Simulation summary

crystal; case; method; remark; adsorption energy (negative if bound) [eV]
1-dimethylamino-2-propanol adsorbed on α-cristobalite SiO2(101) with 4.9 single silanols per nm²; associative (non-dissociative) adsorption at 0.61 nm⁻²; r2SCAN+rVV10; this method missed its lab check; -1.23